Computed values

Compound  Space group  System  Functional  Total magnetic moment per atom [μ_B/atom]
Ti$_3$VO$_8$ (titanium vanadium oxide)  C2/m  uniaxially strained by -1.5% along [010]  r2SCAN meta-GGA  0.08
Li$_2$CuF$_4$ (lithium copper fluoride)  P2$_1$/c  -  DFT (PBE)  0.14
Na$_2$BaV$_2$O$_7$ (sodium barium vanadium oxide)  Cmcm  -  PBE+U  0.00
MnSn3Te4  Pm-3m  -  DFT (PBE)  0.00
Fe-Pt-Ni compound Fe$_2$PtNi$_2$  R$\bar{3}$m  -  DFT (PBEsol)  1.39
HMnO$_2$  P2$_1$/c  -  DFT-LDA  0.50
Cr$_3$GaO (chromium gallium oxide)  Pm$\bar{3}$m  lattice parameters set to Cr$_3$GaN values  DFT (PBEsol)  0.00
LiMn$_3$O$_6$ (lithium manganese oxide)  Cm  -  PBE+U  1.00